formula, symmetry, theory, calculated electronic band gap [eV]
orthorhombic GaAl2P2N, "Imm2, #44", GW (G₀W₀@r2SCAN), 1.89